DFT results

formula  space group  case  functional  remark  result
A-gadolinia  -  (0001)-oriented surface, 17.5 Å film  PBE  doubtful: it includes the strain energy of another functional's geometry  surface energy per unit area 0.63 J/m^2
Si3C2Ge  I-4m2  (100) surface, 8.2 Å film  PBE  -  surface energy per unit area 1.14 J/m^2
Pt1 S4 Sn1  P2/m, No. 10  freestanding sheet, 1 layer  LDA  -  computed energy band gap 1.09 eV
Nb2 S1 Se2 Te1  -  freestanding sheet  WC  doubtful: it includes the strain energy of another functional's geometry  mixing energy relative to isostructural Nb₂SSe₃ and Nb₂STe₃ sheets -3.998 meV per atom